ordered WAl0.5In0.5O4 in P-3m1
functional: hybrid DFT (HSE06)
remark: doubtful: the cell and its end members may not have kept one structure
enthalpy of mixing ΔH_mix from the P-3m1 end members WInO4 and WAlO4: 204.0 meV atom⁻¹